Calculated properties

formula	symmetry	case	method	remark	result
MgCo2B2	I4/mmm, #139	-	PBEsol	-	room-temperature resistivity 11.8 μΩ·cm
ScAgF4	P4/mmm, #123	-	MS-PBEl	-	V/N 13.3 Å^3/atom
TiCu2	Cmcm, #63	-	PBEsol	-	V/N 12.8 Å^3/atom
Ag2Al2STe2Se	C2, #5	-	r²SCAN	-	formation energy from the elements -0.61 eV atom⁻¹
HfMoS3Te	P3m1, #156	at a pressure of 4 GPa	mBEEF	-	mean density of states in a window of roughly ±0.2 eV centred on E_F 0.625 states/eV per atom
TaRhCoZn	I-4m2	-	MACE-MPA-0 (machine-learned potential)	without LO-TO splitting	maximum zone-center phonon frequency (no LO-TO splitting) 219 1/cm
MgZn2Te3	Cmc21, #36	-	HSE06	-	computed E_g 2.50 eV
WVSiN	Pmm2	-	PET-MAD-S 1.6 (machine-learned potential)	-	V/N 12.2 Å^3/atom